* OH-terminated amorphous SiO2 (4.1 OH nm⁻²), band of the O-H stretch of hydrogen-bonded OH bonded to Hf (one mode per cell) at the reacting site before the step O-H* + O-Hf(OH)3* → (O)2Hf(OH)2* + H2O (earlier: HfCl4 binds at O-H and loses Cl as HCl, then H2O replaces the grafted group's Cl with OH, releasing HCl (three times)), in-plane cell area of 1.5 nm²: r2SCAN+rVV10 (remark: such values missed their lab check in r2SCAN+rVV10; one small patch, and a learned potential made the glass) band position (harmonic approximation) 3777 1/cm, vibrational wavenumber in the harmonic approximation with hydrogen exchanged for deuterium 2751 1/cm